{"formula": "InGaZnO4 (amorphous)", "case": "O atom (neighbours Ga at 1.85 Å (which has 4 O), Zn at 2.05 Å (5 O), In at 2.17 Å (5 O), In at 2.42 Å (5 O)), defect-free, melt-quenched sample 6, broadened by 1 eV, energy scale aligned to the experimental peak of ZnO", "xc": "r2SCAN with half a core hole", "remark": "not checked against measurements; a learned potential made the glass", "O K-edge σ_abs at peak 1 of 3 [Mb]": 1.01, "maximum cross-section σ_max of O K-edge absorption peak 2 of 3 [Mb]": 1.07, "O K-edge NEXAFS cross section at the 3rd of 3 maxima [Mb]": 0.69}